Simulation summary

## KAlSTe (Pmm2)
PET-OMAD-S (machine-learned potential) results
softest optical mode frequency at q = 0 (negative if unstable): 61.60 cm-1

## WS₃ (tungsten sulfide) (Pm-3m, No. 221)
PET-OMAD-S (machine-learned potential) results
atomic volume: 25.0 Å³ per atom

## ordered Ge₀.₇₅Si₀.₂₅ (Cm, No. 8), biaxially strained by +3% in the (001) plane, cell otherwise fixed
DFT (PBEsol) results
⟨σ∥⟩ (tension positive): 4.725 GPa

## InGa3N2Sb2 (R3m)
DFT (PBE) results
calculated band-gap energy: 0.00 eV